Calculated properties

compound & space group & system & theory & N(E) within ~0.2 eV of E$_F$ [states/eV per atom] \\
\hline
V$_2$Ti$_2$C$_3$ & R3m & - & r²SCAN & 0.432 \\
Sn2C3 & R3m & at 2 GPa & r²SCAN & 0.162 \\